With r²SCAN, we obtain for a vacancy of O in θ-Al2O3 [C2/m] (on the O site with 3 Al neighbours at a mean 1.79 Å, net spin 0 μB at charge 0 and 1 μB at charge -1) (remark: one charge would lose its carrier to a band; such barriers missed their lab check, and real ones can be far lower) a classical electron-capture energy barrier from the crossing of the configuration-coordinate curves, initial charge 0 of 0.32 eV.